Q: What does HSE give for Pb4SSe2Te (R3m)?
A: The calculated direct band gap is 0.912 eV.

Q: What does HSE give for a (010) slab of cobalt phosphosulfide (CoPS) (P21/c) (5.3 Å film)?
A: The calculated direct band gap is 1.256 eV.

Q: What does HISS give for a (11-20) slab of magnesium mercury zinc sulfide MgHg2ZnS4 (R3m) (10.1 Å film)?
A: The calculated direct band gap is 2.710 eV.

Task: estimate the HSE result for a (100) slab of rhodium(III) oxide(II) (10.8 Å film).
Answer: calculated direct band gap 2.177 eV
Experiment gives bulk Rh2O3 (III, Pbca) a band gap of 1.2 eV.

Task: estimate the r²SCAN result for the (010) surface of GeSiO4 (Pc) (7.1 Å film).
Answer: calculated direct band gap 3.624 eV

Q: What does HSE12s give for Sc4TiO4Se4 (C2/m)?
A: The calculated direct band gap is 0.906 eV.

Task: estimate the r²SCAN+SOC result for the francium thallium rhodium fluoride Fr2TlRhF6 (Fm-3m).
Answer: calculated direct band gap 2.303 eV

Task: estimate the HSE12 result for titanium orthosilicate (TiSiO4) (P-421m).
Answer: calculated direct band gap 3.944 eV